Calculated properties

Formula & Space group & Theory & Formation energy from the elements [eV/atom] \\
\hline
triclinic Pb$_9$C$_{36}$ClF$_{17}$ & P1 & r²SCAN+rVV10 & -1.05 \\
monoclinic TiV$_2$TcO$_8$ & C2/m & r²SCAN+U & -2.49 \\